DFT results

compound	space group	system	theory	remark	result
Mg3Pt2Au	No. 123	-	DFT (r2SCAN)	-	DOS within ~0.4 eV of EF 0.242 states/eV per atom
In2Ga2STe5	Cm	neutral Ga interstitial, 30-atom cell, from the pure elements	DFT (PBEsol)	-	formation enthalpy 0.7 eV
La3Ag2Zn(110) surface	No. 123	10.6 Å film	WC	-	work function 2.2 eV
Co2Pt2Cu(110) surface	No. 44	8.5 Å film	hybrid DFT (HSE06)	doubtful: the run may have ended in a false, metastable or unconverged electronic or spin state	net magnetic moment μ 0.9 Bohr magnetons per atom
AgTaO3	No. 167	Zr_{Ta}, 1 in 8	DFT (r2SCAN)	-	lattice parameter a 5.528 Å; c-axis lattice parameter 13.87 Å; mean distance between the dopant and its 6 nearest neighbours 2.087 Å; ΔV/V (per-atom volumes) 0.702 %
NiAlNO(100) surface	No. 129	5.3 Å film	hybrid DFT (HSE06)	-	max. atomic spin moment ms 1.436 Bohr magnetons
ZnAl2O4 spinel	No. 227	-	DFT-LDA	-	calculated widest gap in the density of states around EF 4.184 eV; calculated electronic gap between occupied and empty levels 4.184 eV
KLiTe	No. 129	-	DD-PBE0	-	calculated band gap 3.9 eV
CeIrSb	No. 62	neutral V_{Ce}, 24-atom cell, from the pure elements	hybrid DFT (HSE06)	doubtful: it includes the strain energy of another functional's geometry	formation enthalpy 4.3 eV
ordered ZnSe0.2Te0.8(010) surface	No. 8	8.5 Å film	DFT (PBEsol)	-	electron affinity 3.4 eV
InAl3P2Sb2	Cmm2	-	MACE-MPA-0 (machine-learned potential)	-	incompressibility 65 GPa
ordered Ba0.5Sr0.5Hf0.5Zr0.5O3	No. 4	Sc_{Ba}, 1 in 4	DFT (PBEsol)	-	total spin moment ms of the cell 0.923 Bohr magnetons; max. atomic spin moment ms 0.304 Bohr magnetons
AuGaTe2	No. 1	neutral V_{Au} (site 1 of 2), 32-atom cell, from the pure elements	rVV10	-	formation enthalpy 0.4 eV
CoOs3Ga	No. 8	-	MACE-MPA-0 (machine-learned potential)	-	arithmetic mean of the Voigt and Reuss shear moduli 91.25 GPa; modulus of elasticity (Hill average) 242.9 GPa; highest Gamma-point phonon wavenumber of the calculated cell 168.0 cm-1; alloy formation enthalpy from the I4/m parent compounds Os4Ga and Co4Ga 6.024 meV per atom; isotropic Poisson ratio (VRH) 0.331; polycrystalline longitudinal sound velocity 4.569 km s⁻¹
TiOsRuSi	No. 216	B_{Si}, 1 in 8	DFT (r2SCAN)	-	lattice parameter a 5.970 Å; mean distance between the dopant and its 8 nearest neighbours 2.565 Å; ΔV/V (per-atom volumes) -0.956 %
HfTi2Al4	No. 139	-	rev-vdW-DF2	-	DOS within ~0.4 eV of EF 0.742 states/eV per atom
Mo3B2	No. 127	Pd_{Mo} (6-fold site), 1 in 18	optB88-vdW	doubtful: it includes the strain energy of another functional's geometry	energy of substitution 1.7 eV
Y2CuAl3(11-20) surface	No. 156	8.9 Å film	DFT (r2SCAN)	-	E_surf 1.5 J/m^2
ordered Sn0.3Ge0.6Si0.1	No. 8	C_{Ge} (site 2 of 6), 1 in 18	DFT (r2SCAN)	-	DOS within ~0.4 eV of EF 0.058 states/eV per atom
Pd2Au6Al	C2/m	(100) surface, 14.1 Å film	vdW-DF3-opt2	doubtful: it includes the strain energy of another functional's geometry	E_surf 1.2 J/m^2
Ga2AlP3	No. 115	neutral V_{Ga} (site 2 of 3), 48-atom cell	DD-r²SCANH	doubtful: the moment doesn't fit the electron count, so bands are partly filled on this k-mesh	calculated widest gap in the density of states around EF 1.404 eV; calculated electronic gap between occupied and empty levels 0.000 eV; total spin moment ms of the cell 0.750 Bohr magnetons; max. atomic spin moment ms 0.115 Bohr magnetons
Hf6O	R-3	-	N12	-	DOS within ~0.4 eV of EF 0.614 states/eV per atom
V2IrC	-	thin (11-20)-oriented layer, about 7 Å thick (on the ordered crystal's own axes), with Ru for the outermost Ir	optB88-vdW	-	work function 4.2 eV
MgZr3Ni8	Cm	neutral Zr vacancy (next to 3 Mg, 12 Ni and 1 Zr), 36-atom cell, from the pure elements	DFT-LDA	doubtful: it includes the strain energy of another functional's geometry	formation enthalpy 2.1 eV
ordered Al0.5Ga0.5BiV2O8	No. 1	-	WC	doubtful: it includes the strain energy of another functional's geometry	formation energy from the elements -2.2 eV atom⁻¹
Sn5Ge5Si2	No. 6	In_{Ge} (next to 1 Ge and 3 Sn), 1 in 10	hybrid DFT (HSE06)	-	DOS within ~0.4 eV of EF 0.135 states/eV per atom
inverse Heusler Fe2NiGa	-	-	SevenNet-0 (machine-learned potential)	-	arithmetic mean of the Voigt and Reuss shear moduli 38.01 GPa; modulus of elasticity (Hill average) 104.9 GPa; elastic stiffness c11 163.0 GPa; elastic stiffness c12 137.5 GPa; elastic stiffness c44 75.86 GPa; isotropic Poisson ratio (VRH) 0.380
CsMnBr3	No. 194	-	hybrid DFT (HSE06)	not the ground state	calculated band gap 3.9 eV
Ag4TaVP2O12	No. 8	-	PBE0	-	calculated band gap 3.5 eV
RuPd2Ni3GeSi2	No. 38	-	OFR2	-	formation energy from the elements -0.5 eV atom⁻¹
beta-ZrSi	Cmcm	Au substituting for Si, 1 in 12	DFT-LDA	-	DOS within ~0.4 eV of EF 0.418 states/eV per atom
Zr3RhNi2Ga3	No. 189	-	MACE-MPA-0 (machine-learned potential)	-	arithmetic mean of the Voigt and Reuss shear moduli 53.12 GPa; modulus of elasticity (Hill average) 142.3 GPa; elastic stiffness c11 244.5 GPa; elastic stiffness c12 109.4 GPa; elastic stiffness c13 133.6 GPa; elastic stiffness c33 143.1 GPa